Computed values

orthorhombic titanium palladium silicide TiPdSi [Pnma] by r2SCAN with spin–orbit coupling (remark: The undoped crystal's own electrons and holes change the coefficient by 10 μV/K or more up to 10²¹ per cm³ at 300 K, up to 10²¹ at 600 K and up to 10²¹ at 900 K, and the second set's often at heavier doping and lower temperature too. Those values hang on the overlap, and on giving electrons and holes the same relaxation time. HSE06 gives these bands no gap) → c-axis electrical conductivity per relaxation time σ/τ of the undoped material at room temperature 20 ×10¹⁸ per Ω m s, c-axis electrical conductivity per relaxation time σ/τ of the undoped material at 600 K 28 ×10¹⁸ per Ω m s, c-axis electrical conductivity per relaxation time σ/τ of the undoped material at 900 K 36 ×10¹⁸ per Ω m s
tetragonal ordered Cu2Cd0.5Zn0.5SnS4 [P-42m] by HSE06 with spin–orbit coupling → σ/τ at zero doping and T = 600 K 9.5e-05 ×10¹⁸ per Ω m s, σ/τ at zero doping and T = 900 K 0.0068 ×10¹⁸ per Ω m s
LaSc3S6 [P21/m] by HSE06 with spin–orbit coupling → σ/τ at zero doping and T = 900 K 0.00057 ×10¹⁸ per Ω m s
orthorhombic tungsten oxide WO3 [Pbcm] by r2SCAN with spin–orbit coupling → σ/τ at zero doping and T = 900 K 0.00081 ×10¹⁸ per Ω m s
trigonal cadmium oxide CdO [P3m1] by r2SCAN with spin–orbit coupling (remark: The undoped crystal's own electrons and holes change the coefficient by 10 μV/K or more up to 10¹⁹ per cm³ at 300 K, up to 10²⁰ at 600 K and up to 10²⁰ at 900 K, and the second set's often at heavier doping and lower temperature too. Those values, of which some even have their sign reversed, hang on the gap, and on giving electrons and holes the same relaxation time. r2SCAN usually makes a gap too narrow. HSE06 gives these bands a gap of 1.04 eV) → σ/τ at zero doping and T = 300 K 0.21 ×10¹⁸ per Ω m s, σ/τ at zero doping and T = 600 K 1.2 ×10¹⁸ per Ω m s, σ/τ at zero doping and T = 900 K 2.6 ×10¹⁸ per Ω m s
triclinic barium telluride Ba2Te3 [P-1] by HSE06 with spin–orbit coupling → σ/τ at zero doping and T = 900 K 0.0035 ×10¹⁸ per Ω m s
monoclinic lead oxide PbO2 [C2/m] by r2SCAN with spin–orbit coupling (remark: The undoped crystal's own electrons and holes change the coefficient by 10 μV/K or more up to 10¹⁹ per cm³ at 300 K, up to 10²⁰ at 600 K and up to 10²¹ at 900 K, and the second set's often at heavier doping and lower temperature too. Those values, of which some even have their sign reversed, hang on the gap, and on giving electrons and holes the same relaxation time. r2SCAN usually makes a gap too narrow. HSE06 gives these bands a gap of 0.77 eV) → smallest eigenvalue of the σ/τ tensor at zero doping and 300 K 0.28 ×10¹⁸ per Ω m s, smallest eigenvalue of the σ/τ tensor at zero doping and 600 K 1.9 ×10¹⁸ per Ω m s, smallest eigenvalue of the σ/τ tensor at zero doping and 900 K 4.6 ×10¹⁸ per Ω m s
tetragonal calcium telluride CaTe2 [I4/mcm] by HSE06 with spin–orbit coupling → σ/τ at zero doping and T = 300 K 4.5e-05 ×10¹⁸ per Ω m s, σ/τ at zero doping and T = 600 K 0.040 ×10¹⁸ per Ω m s, σ/τ at zero doping and T = 900 K 0.48 ×10¹⁸ per Ω m s
monoclinic yttrium tin telluride Y4SnTe4 [C2/m] by r2SCAN with spin–orbit coupling (remark: The undoped crystal's own electrons and holes change the coefficient by 10 μV/K or more up to 10²⁰ per cm³ at 300 K, up to 10²⁰ at 600 K and up to 10²⁰ at 900 K, and the second set's often at heavier doping and lower temperature too. Those values, of which some even have their sign reversed, hang on the overlap, and on giving electrons and holes the same relaxation time. r2SCAN can close a real gap. HSE06 gives these bands no gap) → smallest eigenvalue of the σ/τ tensor at zero doping and 300 K 14 ×10¹⁸ per Ω m s, smallest eigenvalue of the σ/τ tensor at zero doping and 600 K 16 ×10¹⁸ per Ω m s, smallest eigenvalue of the σ/τ tensor at zero doping and 900 K 19 ×10¹⁸ per Ω m s
BaCu2SiTe4 [I222] by HSE06 with spin–orbit coupling → undoped conductivity σ along lattice vector a divided by scattering time τ at room temperature 8.4e-06 ×10¹⁸ per Ω m s, undoped conductivity σ along lattice vector a divided by scattering time τ at 600 K 0.0071 ×10¹⁸ per Ω m s, undoped conductivity σ along lattice vector a divided by scattering time τ at 900 K 0.087 ×10¹⁸ per Ω m s, b-axis electrical conductivity per relaxation time σ/τ of the undoped material at room temperature 1.1e-05 ×10¹⁸ per Ω m s, b-axis electrical conductivity per relaxation time σ/τ of the undoped material at 600 K 0.0093 ×10¹⁸ per Ω m s, b-axis electrical conductivity per relaxation time σ/τ of the undoped material at 900 K 0.11 ×10¹⁸ per Ω m s
tetragonal Hg2CuBS4 [I-4] by r2SCAN with spin–orbit coupling (remark: The undoped crystal's own electrons and holes change the coefficient by 10 μV/K or more up to 10¹⁹ per cm³ at 600 K and up to 10²⁰ at 900 K, and the second set's often at heavier doping and lower temperature too. Those values, of which some even have their sign reversed, hang on the gap, and on giving electrons and holes the same relaxation time. r2SCAN usually makes a gap too narrow. HSE06 gives these bands a gap of 1.27 eV) → σ/τ at zero doping and T = 300 K 0.00033 ×10¹⁸ per Ω m s, σ/τ at zero doping and T = 600 K 0.074 ×10¹⁸ per Ω m s, σ/τ at zero doping and T = 900 K 0.58 ×10¹⁸ per Ω m s
alpha-GaGeTe by HSE06 with spin–orbit coupling → undoped conductivity σ along lattice vector a divided by scattering time τ at 600 K 0.0021 ×10¹⁸ per Ω m s, undoped conductivity σ along lattice vector a divided by scattering time τ at 900 K 0.052 ×10¹⁸ per Ω m s, c-axis electrical conductivity per relaxation time σ/τ of the undoped material at 600 K 0.0043 ×10¹⁸ per Ω m s, c-axis electrical conductivity per relaxation time σ/τ of the undoped material at 900 K 0.096 ×10¹⁸ per Ω m s
SrIrP [P213] by HSE06 with spin–orbit coupling → σ/τ at zero doping and T = 300 K 140 ×10¹⁸ per Ω m s, σ/τ at zero doping and T = 600 K 140 ×10¹⁸ per Ω m s, σ/τ at zero doping and T = 900 K 140 ×10¹⁸ per Ω m s
β′-As2Te3 [P21/m] by r2SCAN with spin–orbit coupling (remark: The undoped crystal's own electrons and holes change the coefficient by 10 μV/K or more up to 10¹⁹ per cm³ at 600 K and up to 10²⁰ at 900 K, and the second set's often at heavier doping and lower temperature too. Those values, of which some even have their sign reversed, hang on the gap, and on giving electrons and holes the same relaxation time. r2SCAN usually makes a gap too narrow. In the DFT code and without spin-orbit coupling, HSE06 gives these bands a gap of 0.62 eV) → σ/τ at zero doping and T = 300 K 0.010 ×10¹⁸ per Ω m s, σ/τ at zero doping and T = 600 K 0.52 ×10¹⁸ per Ω m s, σ/τ at zero doping and T = 900 K 2.5 ×10¹⁸ per Ω m s
orthorhombic silver indium telluride AgInTe2 [Pna21] by r2SCAN with spin–orbit coupling (remark: The undoped crystal's own electrons and holes change the coefficient by 10 μV/K or more up to 10¹⁸ per cm³ at 600 K and up to 10¹⁹ at 900 K, and the second set's often at heavier doping and lower temperature too. Those values, of which some even have their sign reversed, hang on the gap, and on giving electrons and holes the same relaxation time. r2SCAN usually makes a gap too narrow. HSE06 gives these bands a gap of 0.85 eV) → c-axis electrical conductivity per relaxation time σ/τ of the undoped material at room temperature 7.9e-05 ×10¹⁸ per Ω m s, c-axis electrical conductivity per relaxation time σ/τ of the undoped material at 600 K 0.026 ×10¹⁸ per Ω m s, c-axis electrical conductivity per relaxation time σ/τ of the undoped material at 900 K 0.22 ×10¹⁸ per Ω m s
Hf2ZrPt4Sb4 [I-42m] by r2SCAN with spin–orbit coupling (remark: The undoped crystal's own electrons and holes change the coefficient by 10 μV/K or more up to 10¹⁸ per cm³ at 900 K, and the second set's often at heavier doping and lower temperature too. Those values hang on the gap, and on giving electrons and holes the same relaxation time. HSE06 gives these bands a gap of 1.33 eV) → σ/τ at zero doping and T = 600 K 0.00011 ×10¹⁸ per Ω m s, σ/τ at zero doping and T = 900 K 0.0091 ×10¹⁸ per Ω m s